DFT results

formula; symmetry; case; method; remark; result
NbAuAl; P63/mmc, no. 194; -; MS0; -; density of states within about 0.4 eV of the Fermi energy 0.650 states/eV per atom
ScZr2Al3; Imma, no. 74; -; rev-vdW-DF2; -; density of states within about 0.4 eV of the Fermi energy 0.768 states/eV per atom
Nb5MoC3N3; P3m1, no. 156; neutral missing N atom (VN) (site 3 of 3), 48-atom host supercell; PBEsol; -; density of states within about 0.4 eV of the Fermi energy 0.382 states/eV per atom
Mg3Pt2Sn2; P63/mmc, no. 194; Cu incorporated on the Mg sublattice (CuMg) (11-fold site), substituted fraction x = 1/18; PBEsol; -; density of states within about 0.4 eV of the Fermi energy 0.312 states/eV per atom
Ta4Nb3V; P4/mmm; neutral Nb vacancy (14-fold site), 32-atom cell; r2SCAN; -; density of states within about 0.4 eV of the Fermi energy 1.336 states/eV per atom
NbNiGe; I4/mmm, no. 139; -; PBEsol; -; density of states within about 0.4 eV of the Fermi energy 0.630 states/eV per atom
Ga5Al3N6As2; P3m1; Ge substituting for As (next to 4 Ga), 1 in 6; PBEsol; -; density of states within about 0.4 eV of the Fermi energy 0.186 states/eV per atom
NbWS2Se2; P3m1, no. 156; I incorporated on the Se sublattice (ISe) (site 3 of 4), substituted fraction x = 1/16; HSE06; doubtful: the cells may differ in a second way, such as a distortion that only some of them made, so their differences needn't come from the stated change; density of states within about 0.4 eV of the Fermi energy 0.238 states/eV per atom
TaNbC2; R3m; O substituting for C (site 2 of 8), 4.17% O; PBEsol; -; density of states within about 0.4 eV of the Fermi energy 0.329 states/eV per atom
Ca2Mg3Ga; R-3m, no. 166; -; HSE06; -; density of states within about 0.4 eV of the Fermi energy 0.504 states/eV per atom
Ti4As3; I-43d, no. 220; neutral Ti self-interstitial (Ti_i), 28-atom host supercell; PBEsol; -; density of states within about 0.4 eV of the Fermi energy 0.721 states/eV per atom
Ba2Ag3ZnAl4; P-4m2, no. 115; neutral missing Al atom (VAl) (site 1 of 3), 30-atom host supercell; PBEsol; -; density of states within about 0.4 eV of the Fermi energy 0.603 states/eV per atom
HfTi2Ru6Fe3C3; C2/m, no. 12; -; r2SCAN; -; "density of states within about 0.4 eV of the Fermi energy 0.419 states/eV per atom; enthalpy of mixing ΔH_mix from the P4/mmm end members HfRu2FeC and TiRu2FeC 2.868 meV atom⁻¹"
Ti3CuZn2; P4/mmm, no. 123; neutral missing Ti atom (VTi) (next to 4 Cu, 4 Ti and 4 Zn), 24-atom host supercell; PBEsol; -; density of states within about 0.4 eV of the Fermi energy 1.154 states/eV per atom
NbIr; Pmma; Hf substituting for Nb (site 1 of 2), 1 in 12; r2SCAN+SOC; -; density of states within about 0.4 eV of the Fermi energy 0.854 states/eV per atom
full-Heusler MnCo2Al; -; Cu incorporated on the Co sublattice (CuCo), with 6.25% copper; PBEsol; -; "density of states within about 0.4 eV of the Fermi energy 0.597 states/eV per atom; spin polarisation near the Fermi level 52.97 %; net magnetic moment of the simulation cell (spin only) 33.85 μ_B; highest spin magnetic moment among all atomic sites 2.702 μ_B"